Simulation summary

| Formula | Space group | Method | Remark | Energy of mixing from GeO2 and GeSe2 in the P3121 structure [meV/atom] |
|---|---|---|---|---|
| Ge3Se4O2 | P1 | SCAN | doubtful: it includes the strain energy of another functional's geometry | 82.45 |